| crystal | space group | theory | lattice mismatch strain on SrTiO3(001) (best symmetry-preserving match) [%] | MCIA on SrTiO3(001) (mismatch ≤ 2%) [Å²] | ε_misfit for the best simple lattice match to SrTiO3(001) without symmetry breaking [%] | in-plane strain for the best simple epitaxial match to (001)-oriented SrTiO3 [%] |
|---|---|---|---|---|---|---|
| Ba2IrO4 | I4/mmm | r2SCAN | 2.6 | 198 | 2.62 | 2.6 |
| Ba2Nb5O9 | P4/mmm | r2SCAN | 6.5 | 137 | 6.54 | 6.5 |